Simulation summary

Within r2SCAN+rVV10, the band of the bend of OH bonded to Si (mixed with the Si-O stretch of OH bonded to Si; motion of the slab's own bonds; the lower in wavenumber of 2 such; 4 modes per cell) at the reacting site before the step O-MoOCl3* + NH3 → O-MoOCl2(NH2)* + HCl (earlier: MoOCl4 binds at O-H and loses Cl as HCl) on (101)-oriented alpha-cristobalite SiO<sub>2</sub> with 4.9 Q3 Si-OH surface sites per nm² (1.6 nm² cell) is found to have a share of the named motion in the band of 61 %.